Computed values

| Formula | Space group | System | Theory | Remark | Result |
|---|---|---|---|---|---|
| Cu2MnGeTe2S2 | Fmm2 | - | r²SCAN + SOC | - | orbital moments (spins along [0 0.18 1], Mn) 0.018 μB; orbital moments (spins along [−0.22 1 −0.10], Mn) 0.017 μB |
| Sr2IrAuN | P4/mmm | - | r²SCAN | - | field gradient Vzz (Ir) -57.1 ×10²¹ V/m²; field gradient's asymmetry (Ir) 0.00 |
| orthorhombic FePt (iron platinum) | Pmma | - | r²SCAN | - | states at Fermi level with spin-orbit coupling 0.53 per eV per atom |
| tetragonal Ta-Au-Zn compound Ta2AuZn | P4mm | Au-197 Moessbauer spectrometry | r²SCAN | - | quadrupole splitting (Au) -0.71 mm/s; field gradient Vzz (Au) -6.69 ×10²¹ V/m²; field gradient's asymmetry (Au) 0.00 |
| SrIrAl2 | R-3m | - | r²SCAN | - | daylight through a 10 nm film 38 % |
| triclinic Bi3TaO7 (bismuth tantalum oxide) | P-1 | W_Ta, 1b (0 0 0.5), allowed μi giving the lowest defect E_form | r²SCAN with HSE06 band edges | further charges may be stable | formation energy with Fermi level in mid gap 0.00 eV |
| orthorhombic TaIrSi (tantalum iridium silicide) | Pnma | - | r²SCAN | - | least unscreened plasma energy over polarisations 1.69 eV |
| monoclinic Rb2YCu3F12 (rubidium yttrium copper fluoride) | C2 | - | r²SCAN shifted to the HSE06 gap | - | direct absorption at 589 nm 12 per μm |
| CaNb2O6 (010)/BiAlO3 (11-20) heterojunction | - | - | r²SCAN+rVV10 with HSE06 band edges | this method missed its lab check | conduction offset (film less substrate) 0.72 eV |
| hexagonal BeO (beryllia) | P6_3mc | vacancy-assisted diffusion of substitutional C on O sites, wurtzite, q=-2 | r²SCAN | only the highest hops were relaxed with spin polarisation | migration barrier (at least along [1 0 0]) 5.29 eV |
| orthorhombic AuRhSnS3 (gold rhodium tin sulfide) | Cmcm | - | r²SCAN | - | field gradient Vzz (Au) -30.2 ×10²¹ V/m²; field gradient's asymmetry (Au) 0.96; quadrupole coupling size (Au) 399 MHz; highest NQR line (Au) 229 MHz |
| hexagonal Zr-Cu-Au-Al compound ZrCuAuAl | P-6m2 | - | r²SCAN | - | field gradient Vzz (Au) 1.57 ×10²¹ V/m²; field gradient's asymmetry (Au) 0.00 |
| triclinic Lu2MgCrO6 (lutetium magnesium chromium oxide) | P-1 | - | r²SCAN + SOC | - | orbital moments (spins along [0.63 1 0.53], Cr) -0.035 μB; orbital moments (spins along [1 0.16 0.02], Cr) -0.032 μB |
| monoclinic HgIn3F3 (mercury indium fluoride) | P2_1/m | - | r²SCAN+rVV10 | - | field gradient Vzz (Hg) 24.9 ×10²¹ V/m²; field gradient's asymmetry (Hg) 0.46; quadrupole coupling size (Hg) 233 MHz; highest NQR line (Hg) 121 MHz |
| rhombohedral BiSb3Te6 | R-3m | conduction-band electrons | r²SCAN + SOC | The undoped crystal's own electrons and holes change the coefficient by 10 μV/K or more up to 10¹⁸ per cm³ at 300 K, up to 10¹⁹ at 600 K and up to 10²⁰ at 900 K, and the second set's often at heavier doping and lower temperature too. Those values, of which some even have their sign reversed, hang on the gap, and on giving electrons and holes the same relaxation time. r2SCAN usually makes a gap too narrow. HSE06 gives these bands a gap of 0.14 eV | highest power factor over relaxation time (with a coefficient of at least 100 microvolt per K, 900 K) 18 ×10¹⁰ W/(m K² s) |
| orthorhombic La-Ni-Ir compound La4Ni3Ir | Pmm2 | - | r²SCAN | - | field gradient Vzz (Ir) 13.7 ×10²¹ V/m²; field gradient's asymmetry (Ir) 0.16; quadrupole coupling size (Ir) 269 MHz; highest NQR line (Ir) 135 MHz |
| cubic K2IrBr6 (potassium hexabromoiridate(IV)) | Fm-3m | - | r²SCAN+rVV10 | - | sizes of spin moments (with spin-orbit coupling, Ir) 0.13 μB; net spin moment (with spin-orbit coupling) 0.25 μB per formula unit |
| monoclinic La-Au-Ga compound La4AuGa | P2_1/m | Au-197 Moessbauer spectrometry | r²SCAN | - | quadrupole splitting (Au) 3.04 mm/s; field gradient Vzz (Au) 28.5 ×10²¹ V/m²; field gradient's asymmetry (Au) 0.18 |
| Ba3Si2As4 | C2/c | - | HSE06 + SOC | - | undoped conductivity over relaxation time (600 K) 2.6e-05 ×10¹⁸ per Ω m s |
| monoclinic Sr2AuGe (strontium gold germanide) | P2_1/m | - | r²SCAN | - | field gradient Vzz (Au) 41.5 ×10²¹ V/m²; field gradient's asymmetry (Au) 0.77; quadrupole coupling size (Au) 549 MHz; highest NQR line (Au) 301 MHz |
| cubic Ba-Ni-Sn compound BaNi4Sn12 | Im-3 | - | r²SCAN | - | universal anisotropy index 1.8 |
| hexagonal Y3AuAl3Ge2 (yttrium gold aluminum germanide) | P-62m | Au-197 Moessbauer spectrometry | r²SCAN | - | quadrupole splitting (Au) -0.81 mm/s; field gradient Vzz (Au) -7.65 ×10²¹ V/m²; field gradient's asymmetry (Au) 0.00 |
| monoclinic ordered In1.75Ga0.25O3 | C2/c | Ga_i, in the growth environment that most promotes this defect | r²SCAN with HSE06 band edges | further charges may be stable | formation energy with Fermi level in mid gap -0.21 eV |
| tetragonal KNaSmTaO5 | P4/nmm | W_Ta, in the growth environment that most promotes this defect | r²SCAN with HSE06 band edges | - | formation energy with Fermi level at valence band top (charge +1) -3.15 eV; formation energy with Fermi level at valence band top (charge 0) 0.79 eV; formation energy with Fermi level at valence band top (charge -1) 5.75 eV; formation energy with Fermi level at valence band top (charge -2) 10.96 eV |